{"compound": "gas-phase dissociative ionization e⁻ + Ru(acac)(cod) → Ru(cod) + acac⁺ (rearranged) + 2 e⁻", "system": "acac: acetylacetonato, cod: 1,5-cyclooctadiene", "method": "PBE0-D3(BJ)//ωB97X-D3(BJ)", "remark": "not checked against measurements", "thermochemical threshold energy at 0 K [eV]": 12.52}
{"compound": "e + IrCl(NH2) → Cl + Ir(NH2)+ + 2e (dissociative ionization, gas phase)", "method": "CCSD(T)//ωB97X-D3(BJ)", "remark": "not checked against measurements; a ground state's spin is unsure; spin-contaminated", "thermochemical threshold energy at 0 K [eV]": 12.04}
{"compound": "gas-phase ion-pair formation e⁻ + BMe3(OH2) → BMe2(OH2)⁺ + CH3⁻ + e⁻", "method": "r2SCAN-D4//ωB97X-D3(BJ)", "remark": "not checked against measurements", "thermochemical threshold energy at 0 K [eV]": 8.78}
{"compound": "gas-phase dissociative ionization e⁻ + Hf(NH2)3(NMe2) → Hf(NH2)3⁺ + NMe2 + 2 e⁻", "method": "r2SCAN-D4//ωB97X-D3(BJ)", "remark": "not checked against measurements", "thermochemical threshold energy at 0 K [eV]": 9.62}
{"compound": "dissociative attachment process e + SeCl(NH2) → Cl + Se(NH2)⁻ in the gas phase", "method": "ωB97M-V//ωB97X-D3(BJ)", "remark": "not checked against measurements", "thermochemical threshold energy at 0 K [eV]": 1.24}
{"compound": "gas-phase dissociative ionization e⁻ + MoCp2Cl → MoCpCl + Cp⁺ + 2 e⁻", "method": "r2SCAN-D4//ωB97X-D3(BJ)", "remark": "not checked against measurements", "thermochemical threshold energy at 0 K [eV]": 11.62}
{"compound": "gas-phase dissociative electron attachment e⁻ + YCl2(OEt) → YCl(OEt) + Cl⁻", "method": "B2GP-PLYP-D3(BJ)//ωB97X-D3(BJ)", "remark": "not checked against measurements", "thermochemical threshold energy at 0 K [eV]": 1.73}
{"compound": "gas-phase dissociative ionization e⁻ + Ga(NMe3) → Ga + NMe3⁺ + 2 e⁻", "method": "B2GP-PLYP-D3(BJ)//ωB97X-D3(BJ)", "remark": "not checked against measurements", "thermochemical threshold energy at 0 K [eV]": 8.27}
{"compound": "the gas-phase dissociative ionization e⁻ + SiH2Me → SiH2 + CH3⁺ + 2 e⁻", "method": "r2SCAN-D4//ωB97X-D3(BJ)", "remark": "not checked against measurements", "thermochemical threshold energy at 0 K [eV]": 13.07}
{"compound": "dissociative attachment process e + WCl4Br → Cl + WCl3Br⁻ in the gas phase", "method": "ωB97M-V//ωB97X-D3(BJ)", "remark": "not checked against measurements; far from the other functionals", "thermochemical threshold energy at 0 K [eV]": 0.28}
{"compound": "gas-phase dissociative electron attachment e⁻ + SiF(OEt) → Si(OEt) + F⁻", "method": "ωB97M-V//ωB97X-D3(BJ)", "remark": "not checked against measurements", "thermochemical threshold energy at 0 K [eV]": 3.24}
{"compound": "electron-induced heterolytic cleavage SOCl2 → SOCl⁺ + Cl⁻ in the gas phase", "method": "PBE0-D3(BJ)//ωB97X-D3(BJ)", "remark": "not checked against measurements", "thermochemical threshold energy at 0 K [eV]": 8.33}
{"compound": "gas-phase EI fragmentation pathway BF(NH2)2 + e⁻ → [BF(NH2)]⁺ + NH2 + 2e⁻", "method": "PBE0-D3(BJ)//ωB97X-D3(BJ)", "remark": "not checked against measurements", "thermochemical threshold energy at 0 K [eV]": 12.70}
{"compound": "the gas-phase dissociative electron attachment e⁻ + SeOBr2 → SeOBr⁻ + Br", "method": "PBE0-D3(BJ)//ωB97X-D3(BJ)", "remark": "not checked against measurements; a ground state's spin is unsure", "thermochemical threshold energy at 0 K [eV]": -0.44}
{"compound": "reaction GeF(OH)3(g) + e⁻ → GeF(OH)2(g) + OH⁻(g)", "method": "B2GP-PLYP-D3(BJ)//ωB97X-D3(BJ)", "remark": "not checked against measurements", "thermochemical threshold energy at 0 K [eV]": 2.71}
{"compound": "gas-phase ion-pair formation e⁻ + AlCpH → AlH⁺ + Cp⁻ + e⁻", "method": "PBE0-D3(BJ)//ωB97X-D3(BJ)", "remark": "not checked against measurements", "thermochemical threshold energy at 0 K [eV]": 8.69}
{"compound": "ionizing collision of an electron with a free OF2 molecule producing OF + F⁺ + 2e", "method": "ωB97M-V//ωB97X-D3(BJ)", "remark": "not checked against measurements", "thermochemical threshold energy at 0 K [eV]": 19.08}
{"compound": "dissociative attachment process e + ZnF(NH2) → F + Zn(NH2)⁻ in the gas phase", "method": "PBE0-D3(BJ)//ωB97X-D3(BJ)", "remark": "not checked against measurements", "thermochemical threshold energy at 0 K [eV]": 4.10}
{"compound": "reaction SnF3(OH)(g) + e⁻ → SnF3(g) + OH⁻(g)", "method": "CCSD(T)//ωB97X-D3(BJ)", "remark": "not checked against measurements", "thermochemical threshold energy at 0 K [eV]": 2.00}
{"compound": "gas-phase dissociative ionization e⁻ + Nb(OEt)2 → Nb(OEt)⁺ + OEt + 2 e⁻", "method": "r2SCAN-D4//ωB97X-D3(BJ)", "remark": "not checked against measurements; a structure keeps a stray imaginary mode", "thermochemical threshold energy at 0 K [eV]": 11.00}
{"compound": "gas-phase dissociative ionization e⁻ + AlMe2(iBu) → AlMe2 + iBu⁺ (rearranged) + 2 e⁻", "method": "PBE0-D3(BJ)//ωB97X-D3(BJ)", "remark": "not checked against measurements", "thermochemical threshold energy at 0 K [eV]": 9.62}
{"compound": "dissociative attachment process e + HCS → H + CS⁻ in the gas phase", "method": "PBE0-D3(BJ)//ωB97X-D3(BJ)", "remark": "not checked against measurements", "thermochemical threshold energy at 0 K [eV]": 2.09}
{"compound": "the gas-phase dissociative ionization e⁻ + Ni(CO)3(PH3) → Ni(CO)3⁺ + PH3 + 2 e⁻", "method": "B2GP-PLYP-D3(BJ)//ωB97X-D3(BJ)", "remark": "not checked against measurements; the double hybrid and the other functionals disagree", "thermochemical threshold energy at 0 K [eV]": 11.04}
{"compound": "gas-phase dissociative electron attachment e⁻ + RhMe(CO) → Rh(CO)⁻ + CH3", "method": "r2SCAN-D4//ωB97X-D3(BJ)", "remark": "not checked against measurements", "thermochemical threshold energy at 0 K [eV]": 0.96}